Within transition-state theory on ωB97M-V//r2SCAN+rVV10, the etch step (*Si)SiF3 + HCl(g) → *SiH + SiClF3(g) (HCl breaking the last Si-Si back bond; once the site has reacted with 2 HF) on Si(111) with every top Si atom bearing a single H (periodic surface cell, 1.15 nm² in area) (remark: r2SCAN+rVV10 missed its lab check on barriers; a higher saddle may lie on the way; other bonds change too) is found to have a log10 r (r in s⁻¹ per free site) from the gas phase at 1 Torr, 25 °C of -26.1, a log10 r (r in s⁻¹ per free site) from the gas phase at 1 Torr, 250 °C of -13.5, a log10 r (r in s⁻¹ per free site) from the gas phase at 1 Torr, 600 °C of -6.7, a log10 of the rate constant (s⁻¹) from the adsorbed state at 25 °C of -19.9 and a log10 of the rate constant (s⁻¹) from the adsorbed state at 250 °C of -6.1.
Within transition-state theory on HSE06-D3(BJ)//r2SCAN+rVV10 with a ωB97M-V cluster correction, the etch step Cl2(g) → Cl (on its neighbour Ge) + Cl (on the site's own Ge), with the surface's Ge-Ge (the named bond) parted (the first reaction of Cl2 near the Ge-Ge back bond of (*Ge)2GeCl2; once the site has reacted with 1 Cl2) on (2×1)-reconstructed Ge(100) carrying one Cl on every dimer atom (periodic surface cell, 1.28 nm² in area) (remark: r2SCAN+rVV10 missed its lab check on barriers; another bond may react more easily; includes the strain of a crowded layer) is found to have a log10 r (r in s⁻¹ per free site) from the gas phase at 1 Torr, 25 °C of -9.0, a log10 r (r in s⁻¹ per free site) from the gas phase at 1 Torr, 250 °C of -4.0, a log10 r (r in s⁻¹ per free site) from the gas phase at 1 Torr, 600 °C of -1.2, a log10 of the rate constant (s⁻¹) from the adsorbed state at 25 °C of -3.0 and a log10 of the rate constant (s⁻¹) from the adsorbed state at 250 °C of 3.3.
Within transition-state theory on rev-vdW-DF2//r2SCAN+rVV10, the reaction O-H* + SiH2I2 → O-SiHI2* + H2 (first ligand exchange) on α-cristobalite SiO2(101) with 4.9 single silanols per nm² (1.63 nm² cell) (remark: r2SCAN+rVV10 missed its lab check on barriers) is found to have a log10 of the barrier-crossing rate in s⁻¹ per vacant site from the gas phase at 100 °C and 1 Torr of -12.2, a log10 of the barrier-crossing rate in s⁻¹ per vacant site from the gas phase at 200 °C and 1 Torr of -9.7, a log10 of the barrier-crossing rate in s⁻¹ per vacant site from the gas phase at 300 °C and 1 Torr of -8.0, a log10 of the barrier-crossing rate in s⁻¹ per vacant site from the gas phase at 400 °C and 1 Torr of -6.8, a log10 of the rate constant (s⁻¹) for reaction from the adsorbed state at 100 °C of -6.2 and a log10 of the rate constant (s⁻¹) for reaction from the adsorbed state at 200 °C of -2.4.
The reaction H(g) + CH3* → CH4(g) (abstraction by a radical) at a surface Si atom on 4H-SiC(0001) that is otherwise covered with H (neighbouring Si capped by H, 0.98 nm² simulation cell) was studied in transition-state theory on rev-vdW-DF2//r2SCAN+rVV10 (remark: r2SCAN+rVV10 missed its lab check on barriers), where its log10 r (r in s⁻¹ per free site), from the gas phase at 1 Torr and 1100 °C equals 3.3, its log10 r (r in s⁻¹ per free site), from the gas phase at 1 Torr and 1350 °C equals 3.7 and its log10 r (r in s⁻¹ per free site), from the gas phase at 1 Torr and 1600 °C equals 4.0.
The reaction SiCl2(g) + H* → SiHCl2* (insertion in a surface bond) at a surface Si atom on fully strained Si0.5Ge0.5(001)-(2×1) on the Si lattice, H-covered, in-plane strain −2.0% (slab model with a 2.36 nm² lateral cell) was studied in transition-state theory on r2SCAN+rVV10 (remark: not checked against measurements; one random arrangement of the alloy), where its log10 r (r in s⁻¹ per free site), from the gas phase at 1 Torr and 400 °C equals 1.3, its log10 r (r in s⁻¹ per free site), from the gas phase at 1 Torr and 600 °C equals 1.3, its log10 r (r in s⁻¹ per free site), from the gas phase at 1 Torr and 800 °C equals 1.4, its log10 r (r in s⁻¹ per free site), from the gas phase at 1 Torr and 1000 °C equals 1.5, its log10 of the rate constant in s⁻¹ from the adsorbed state at 400 °C equals 7.9 and its log10 of the rate constant in s⁻¹ from the adsorbed state at 600 °C equals 8.9.
The etch step CH2F2(g) → CH2F (on 1 O and 1 Zn) + F (on 1 Zn) (CH2F2 breaking its C-F bond) on bare wurtzite ZnO(10-10) (1.34 nm² cell) was studied in transition-state theory on HSE06-D3(BJ)//r2SCAN+rVV10 (remark: not checked against measurements), where its log₁₀ of the barrier-crossing rate (s⁻¹ per free site) from the gas phase at 25 °C and 1 Torr equals -17.3, its log₁₀ of the barrier-crossing rate (s⁻¹ per free site) from the gas phase at 250 °C and 1 Torr equals -9.1, its log₁₀ of the barrier-crossing rate (s⁻¹ per free site) from the gas phase at 600 °C and 1 Torr equals -4.4, its log10 of the rate constant in s⁻¹ for reaction from the adsorbed state at 25 °C equals -14.7, its log10 of the rate constant in s⁻¹ for reaction from the adsorbed state at 250 °C equals -2.9 and its log10 of the rate constant in s⁻¹ for reaction from the adsorbed state at 600 °C equals 3.4.
The etch step (*N)3Si(NH2) + HF(g) → (*N)2SiF(NH2) + *NH (HF breaking the Si-N back bond, with a neighbouring group of the surface as the proton's relay) on amorphous Si3N4 slab bearing 4.3 NH2 and 4.3 NH per square nanometer of surface (at the Si atom initially coordinated to four N atoms at 1.73, 1.73, 1.79 and 1.79 Å, breaking the 1.79 Å bond, 1.16 nm² supercell) was studied in transition-state theory on r2SCAN+rVV10 (remark: this method missed its lab check on barriers; a higher saddle may lie on the way; its edge-sharing tetrahedra may be unusually reactive; one patch of a glass that a learned potential made; one site of one small amorphous model; the surface is metastable, as it has a lower form), where its log₁₀ of the barrier-crossing rate (s⁻¹ per free site) from the gas phase at 250 °C and 1 Torr equals -2.9, its log₁₀ of the barrier-crossing rate (s⁻¹ per free site) from the gas phase at 600 °C and 1 Torr equals -1.2, its log10 of the rate constant in s⁻¹ for reaction from the adsorbed state at 25 °C equals -12.8, its log10 of the rate constant in s⁻¹ for reaction from the adsorbed state at 250 °C equals -2.3 and its log10 of the rate constant in s⁻¹ for reaction from the adsorbed state at 600 °C equals 3.2.
The reaction SiH4(g) → SiH3* + H* (dissociative adsorption) at the two atoms of one dimer (bare Si and bare Si) on clean Si(001)-2×1, with one Sb atom just under the site (2.36 nm² cell) was studied in transition-state theory on HSE06-D3(BJ)//r2SCAN+rVV10 (remark: r2SCAN+rVV10 missed its lab check on barriers; a barrierless path may exist; its electronic state is in doubt), where its log10 r (r in s⁻¹ per free site), from the gas phase at 1 Torr and 400 °C equals 2.7, its log10 r (r in s⁻¹ per free site), from the gas phase at 1 Torr and 600 °C equals 2.8, its log10 r (r in s⁻¹ per free site), from the gas phase at 1 Torr and 800 °C equals 2.9, its log10 r (r in s⁻¹ per free site), from the gas phase at 1 Torr and 1000 °C equals 3.0, its log10 of the rate constant in s⁻¹ from the adsorbed state at 400 °C equals 9.3 and its log10 of the rate constant in s⁻¹ from the adsorbed state at 600 °C equals 9.9.
The reaction AsH3(g) → AsH2* + H* (dissociative adsorption; AsH2 goes to the Ga atom and H to the N atom) at two bonded surface atoms (bare Ga and bare N) on clean (10-10)-oriented GaN surface (slab model with a 1.32 nm² lateral cell) was studied in transition-state theory on RPBE//r2SCAN+rVV10 (remark: r2SCAN+rVV10 missed its lab check on barriers; a higher saddle may lie on the way), where its log10 r (r in s⁻¹ per free site), from the gas phase at 1 Torr and 700 °C equals 0.5, its log10 r (r in s⁻¹ per free site), from the gas phase at 1 Torr and 900 °C equals 1.0 and its log10 r (r in s⁻¹ per free site), from the gas phase at 1 Torr and 1100 °C equals 1.4.
The reaction Al(CH3)3(g) + H* → Al(CH3)2* + CH4(g) (exchange with a surface group; the molecule's C atom bonds to the surface group's H atom, and the rest of the molecule stays on the surface) at a surface N adatom on AlN(0001) 2×2 (N adatoms, H-covered) (slab model with a 1.00 nm² lateral cell) was studied in transition-state theory on RPBE//r2SCAN+rVV10 (remark: not checked against measurements), where its log10 r (r in s⁻¹ per free site), from the gas phase at 1 Torr and 1100 °C equals -3.9, its log10 r (r in s⁻¹ per free site), from the gas phase at 1 Torr and 1350 °C equals -3.3, its log10 r (r in s⁻¹ per free site), from the gas phase at 1 Torr and 1600 °C equals -2.8, its log10 of the rate constant in s⁻¹ from an intermediate at 1100 °C equals 7.8, its log10 of the rate constant in s⁻¹ from an intermediate at 1350 °C equals 8.6 and its log10 of the rate constant in s⁻¹ from an intermediate at 1600 °C equals 9.1.
The reaction SiHCl3(g) → SiHCl2* + Cl* (dissociative adsorption) at the two atoms of one dimer (bare Si and bare Si) on otherwise H-covered Si0.25Ge0.75(001)-2×1 (2.51 nm² cell) was studied in transition-state theory on r2SCAN+rVV10 (remark: this method missed its lab check on barriers; one random arrangement of the alloy), where its log10 r (r in s⁻¹ per free site), from the gas phase at 1 Torr and 300 °C equals 1.8, its log10 r (r in s⁻¹ per free site), from the gas phase at 1 Torr and 400 °C equals 1.7, its log10 r (r in s⁻¹ per free site), from the gas phase at 1 Torr and 500 °C equals 1.7, its log10 of the rate constant in s⁻¹ from the adsorbed state at 300 °C equals 9.9, its log10 of the rate constant in s⁻¹ from the adsorbed state at 400 °C equals 10.2 and its log10 of the rate constant in s⁻¹ from the adsorbed state at 500 °C equals 10.4.
Within transition-state theory on ωB97M-V//r2SCAN+rVV10, the ligand transfer O* + SO2Cl2 → O-SO2Cl* + Cl*, which hands Cl to a top Mo atom (originally bonded to 6 O) on bare α-MoO3(010) (1.29 nm² cell) (remark: not checked against measurements; a lower path may exist; the slab may be too thin) is found to have a log10 r (r in s⁻¹ per free site) from the gas phase at 1 Torr, 150 °C of -30.1, a log10 r (r in s⁻¹ per free site) from the gas phase at 1 Torr, 250 °C of -24.2, a log10 r (r in s⁻¹ per free site) from the gas phase at 1 Torr, 350 °C of -20.1, a log10 of the rate constant (s⁻¹) from the adsorbed state at 150 °C of -22.7, a log10 of the rate constant (s⁻¹) from the adsorbed state at 250 °C of -16.1 and a log10 of the rate constant (s⁻¹) from the adsorbed state at 350 °C of -11.5.
Within transition-state theory on rev-vdW-DF2//r2SCAN+rVV10, the ligand transfer F* + HI → I* + HF, which hands I to a top In atom (originally bonded to 3 O and 3 F) on F-terminated bixbyite In2O3(111) (3.4 F nm⁻²) (periodic surface cell, 1.78 nm² in area) (remark: r2SCAN+rVV10 missed its lab check on barriers) is found to have a log10 r (r in s⁻¹ per free site) from the gas phase at 1 Torr, 150 °C of -1.6, a log10 r (r in s⁻¹ per free site) from the gas phase at 1 Torr, 250 °C of -0.8, a log10 r (r in s⁻¹ per free site) from the gas phase at 1 Torr, 350 °C of -0.3, a log10 of the rate constant (s⁻¹) from the adsorbed state at 150 °C of 5.8, a log10 of the rate constant (s⁻¹) from the adsorbed state at 250 °C of 7.0 and a log10 of the rate constant (s⁻¹) from the adsorbed state at 350 °C of 7.8.
The reaction SiH4(g) → SiH3* + H* (dissociative adsorption; SiH3 goes to the P atom and H to the Ge atom) at the two atoms of one dimer (bare Ge and bare P) on clean Ge(001) 2×1 (slab model with a 2.56 nm² lateral cell) was studied in transition-state theory on HSE06-D3(BJ)//r2SCAN+rVV10 (remark: r2SCAN+rVV10 missed its lab check on barriers; its electronic state is in doubt), where its log10 r (r in s⁻¹ per free site), from the gas phase at 1 Torr and 300 °C equals 2.2, its log10 r (r in s⁻¹ per free site), from the gas phase at 1 Torr and 400 °C equals 2.3, its log10 r (r in s⁻¹ per free site), from the gas phase at 1 Torr and 500 °C equals 2.4, its log10 of the rate constant in s⁻¹ from the adsorbed state at 300 °C equals 7.3, its log10 of the rate constant in s⁻¹ from the adsorbed state at 400 °C equals 8.0 and its log10 of the rate constant in s⁻¹ from the adsorbed state at 500 °C equals 8.5.